1. GaAlN2 (P4/nmm), +1.6% biaxial strain in the (001) plane: DFT (LDA) mean atomic volume 8.9 Å³ per atom
2. AgCuIn2Te4 (I-42m), -2% biaxial strain in the (001) plane: r²SCAN+D3(BJ) mean atomic volume 31.1 Å³ per atom